## substitutional carbon on the silicon site in the vicinity of the polar-face 4H-SiC/SiO2 interface, 4.9 Å from the Si-face 4H-SiC (0001) interface (interface 1) into the amorphous SiO2, bonded to 4 O
HSE06 results
remark: one site in one model; shallow levels aren't counted
stable charge across the gap of 4H-SiC: 0.00 e